Computed values

r2SCAN meta-GGA predicts that Co1 Ga2 Ir2 Mn1 Ti2 (space group P-4m2, #115) has a local magnetic moment on Ti of -0.14 Bohr magnetons, a local magnetic moment on Mn of 3.58 Bohr magnetons and a local magnetic moment on Co of -1.64 Bohr magnetons.
r2SCAN meta-GGA gives Sc2Mo (space group C2/m) a local magnetic moment on Mo of -0.04 Bohr magnetons.
r2SCAN+rVV10 gives Mn1 Ni1 Se2 (space group P-4m2, #115) a local magnetic moment on Ni of -0.82 Bohr magnetons, a local magnetic moment on Mn of 3.78 Bohr magnetons and a local magnetic moment on Se of -0.11 Bohr magnetons.
r2SCAN meta-GGA predicts that LaFe5Al7 (space group Imm2) has a local magnetic moment on La of -0.09 Bohr magnetons.
r2SCAN meta-GGA predicts that YScAl (space group P-62m) has a local magnetic moment on Y of 0.30 Bohr magnetons and a local magnetic moment on Sc of 0.41 Bohr magnetons.
r2SCAN+U predicts that CuNi3O6 (space group Cmmm) has a local magnetic moment on Cu of 0.73 Bohr magnetons.
r2SCAN+U gives Ba2 Ni1 O6 Pt1 (space group Fm-3m, #225) a local magnetic moment on Ni of 1.74 Bohr magnetons, a local magnetic moment on Pt of 0.62 Bohr magnetons and a local magnetic moment on O of 0.21 Bohr magnetons.
r2SCAN meta-GGA predicts that Pd14 Pt1 Zn1 (space group Amm2, #38) has a local magnetic moment on Pt of 0.36 Bohr magnetons.
r2SCAN meta-GGA gives Li14 N9 Tc2 (space group P-3, #147) a local magnetic moment on Tc of 0.21 Bohr magnetons.
r2SCAN meta-GGA predicts that Mn4GaAl5 (space group C2/m) has a local magnetic moment on Ga of -0.09 Bohr magnetons.
r2SCAN meta-GGA gives Ni6 Sc12 Sn1 (space group Im-3, #204) a local magnetic moment on Sc of 0.04 Bohr magnetons and a local magnetic moment on Ni of 0.04 Bohr magnetons.
r2SCAN+rVV10 predicts that K4 Mn1 Te8 Y3 (space group R-3m, #166) has a local magnetic moment on Mn of 4.30 Bohr magnetons.
r2SCAN meta-GGA gives In2 La9 Sn1 (space group P4/mmm, #123) a local magnetic moment on Sn of -0.04 Bohr magnetons.
r2SCAN+rVV10 predicts that Cs1 Mn1 Pa1 Se3 (space group Cmcm, #63) has a local magnetic moment on Mn of 3.86 Bohr magnetons and a local magnetic moment on Pa of -1.05 Bohr magnetons.
r2SCAN meta-GGA predicts that Fe7 Mn2 Y3 (space group R-3m, #166) has a local magnetic moment on Mn of 3.50 Bohr magnetons.
r2SCAN+U predicts that KHg2CoO4 (space group I222) has a local magnetic moment on Co of 2.83 Bohr magnetons and a local magnetic moment on O of 0.19 Bohr magnetons.